## wz-AlN:Zn,Ta with 8.33% Zn and 4.17% Ta as percentages of all cation sites, fully relaxed, single Al42Zn4Ta2N48 SQS, single domain
r2SCAN results
remark: not checked against measurements
C11: 375 GPa
C12: 136 GPa
C13: 111 GPa
C33: 347 GPa
C44: 111 GPa